First-principles data

We ran r2SCAN on HSE06 geometries on a vacancy of Ge in zinc-blende SiGe (space group F-43m) (an ordered alloy, charge -3, spin 1/2, about C2v symmetry, nucleus: Si with 4 Ge at 2.40 to 2.43 Å, 4.32 Å from the atom with the most spin, mean of 4 alike) (remark: a lower, rearranged state exists; the state is in doubt) and found that its Voronoi spin population of the atom is 0.017 electrons.
We ran DD-PBE0 on HSE06 geometries on Be on Si's site in diamond cubic Si (space group Fd-3m) (charge -1, spin 1/2, about C3v symmetry, nucleus: Si with 4 Si at 2.36 Å, 7.6 Å from the atom with the most spin, mean of 3 alike) (remark: probably depends on the cell's size) and found that its Voronoi spin population of the atom is 0.009 electrons.
We ran DD-PBE0 on HSE06 geometries on C on Si's site next to a vacancy of N in β-Si3N4 (space group P63/m) (charge -2, spin 1/2, on the N site with 3 Si at a mean 1.74 Å, about C1 symmetry, nucleus: Si with 4 N at 1.72 to 1.77 Å, 3.05 Å from the atom with the most spin) and found that its Voronoi spin population of the atom is 0.020 electrons.
When a pair made of boron on the carbon site and boron on the silicon site in 4H-SiC (4H polytype, charge -1, spin 1/2, on the hexagonal site of Si and the quasi-cubic site of C, about Cs symmetry, nucleus: Si with 4 C at 1.89 to 1.92 Å, 3.05 Å from the atom with the most spin) is calculated with HSE06 hybrid DFT, the Voronoi spin population of the atom is 0.009 electrons, the local s-channel spin population (PAW-sphere projection) is 0.001 electrons, the p-orbital spin population in the atom's PAW sphere is 0.007 electrons and the d-orbital spin population in the atom's PAW sphere is 0.001 electrons.
When a pair made of carbon on the oxygen site and carbon on the oxygen site in baddeleyite-type HfO$_{2}$ (charge -1, spin 1/2, on the O site with 4 Hf at a mean 2.20 Å and the O site with 3 Hf at a mean 2.08 Å, about C1 symmetry, nucleus: Hf with 6 O at 2.02 to 2.51 Å and 1 C at 2.23 Å, 2.23 Å from the atom with the most spin) is calculated with r2SCAN on HSE06 geometries, the Voronoi spin population of the atom is 0.071 electrons.
When carbon at an interstitial site in w-AlN (charge +1, spin 1/2, about Cs symmetry, nucleus: C with 1 N at 1.24 Å and 2 Al at 1.95 to 1.96 Å, part of the defect, 1.24 Å from the atom with the most spin) is calculated with r2SCAN on HSE06 geometries, the Voronoi spin population of the atom is 0.265 electrons.
We ran r2SCAN on HSE06 geometries on a vacancy of Zn in InGaZnO4 (space group P2/m) (Ga and Zn ordered in rows, charge -1, spin 1/2, about Cs symmetry, nucleus: O with 1 Zn at 2.02 Å and 3 In at 2.15 to 2.19 Å, 2.71 Å from the atom with the most spin) (remark: this charge is never the stable one) and found that its Voronoi spin population of the atom is 0.064 electrons.
We ran HSE06 hybrid DFT on aluminum on the silicon site in α-quartz SiO$_{2}$ (charge 0, spin 1/2, about C1 symmetry, nucleus: Si with 4 O at 1.60 to 1.62 Å, 3.99 Å from the atom with the most spin) (remark: HSE06, which gave the structure, may spread the hole too far) and found that its Voronoi spin population of the atom is -0.001 electrons, its local s-channel spin population (PAW-sphere projection) is -0.001 electrons, its p-orbital spin population in the atom's PAW sphere is -0.001 electrons and its d-orbital spin population in the atom's PAW sphere is 0.001 electrons.
We ran r2SCAN on HSE06 geometries on iron on the hafnium site in monoclinic ordered Hf$_{0.5}$Zr$_{0.5}$O$_{2}$ (space group Pc, no. 7) (polar orthorhombic phase, Hf and Zr in alternate (001) planes, charge +2, spin 2, about C1 symmetry, nucleus: O with 1 Fe at 1.88 Å, 1 Hf at 2.16 Å and 1 Zr at 2.33 Å, 1.88 Å from the atom with the most spin) (remark: a lower, rearranged state exists; the ground state is unsure) and found that its Voronoi spin population of the atom is 0.430 electrons.
When a pair made of phosphorus on the silicon site and hydrogen at an interstitial site in sinoite (Si$_{2}$N$_{2}$O) (charge -1, spin 1/2, about C1 symmetry, nucleus: Si with 1 O at 1.62 Å and 3 N at 1.72 to 1.73 Å, 2.74 Å from the atom with the most spin) is calculated with PBEsol on HSE06 geometries (remark: this charge is never the stable one), the Voronoi spin population of the atom is 0.007 electrons.
When a vacancy of In next to a vacancy of P in zinc-blende InP (space group F-43m) (charge +1, spin 1/2, about Cs symmetry, nucleus: In with 4 P at 2.52 to 2.62 Å, 6.36 Å from the atom with the most spin, mean of 2 alike) is calculated with DD-PBE0 on HSE06 geometries, the Voronoi spin population of the atom is 0.008 electrons.
When a gallium–phosphorus divacancy in zinc-blende GaP (space group F$\bar{4}$3m, no. 216) (charge +2, spin 1, about Cs symmetry, nucleus: P with 4 Ga at 2.36 to 2.37 Å, 7.63 Å from the atom with the most spin, mean of 2 alike) is calculated with PBEsol on HSE06 geometries, the Voronoi spin population of the atom is 0.036 electrons.
We ran DD-PBE0 on HSE06 geometries on a vacancy of La in hexagonal La2O3 (space group P-3m1) (charge -2, spin 1/2, about Cs symmetry, nucleus: La with 7 O at 2.31 to 2.79 Å, 2.73 Å from the atom with the most spin, mean of 2 alike) (remark: this charge is never the stable one; the state is in doubt) and found that its Voronoi spin population of the atom is 0.000 electrons.